{"compound": "cubic MgZrFe4", "space_group": "#216", "method": "r²SCAN", "R at λ = 450 nm [%]": 47, "R at λ = 550 nm [%]": 56, "R at λ = 633 nm [%]": 56, "R at λ = 650 nm [%]": 56}
{"compound": "monoclinic AgPaCl6", "space_group": "#12", "method": "r2SCAN+rVV10", "hole mass along an axis tilted 2° from [101] [m_0]": 0.63, "effective hole mass parallel to b [m_0]": 4.1, "hole effective mass along [10−1] [m_0]": 31}
{"compound": "orthorhombic HfCuZn2", "space_group": "#63", "method": "r²SCAN", "density of states at the Fermi level [per eV per atom]": 0.43}
{"compound": "NaLiBa2Br6", "space_group": "P21/c", "method": "r2SCAN+rVV10", "energy spacing of the two uppermost valence bands [eV]": 0.00}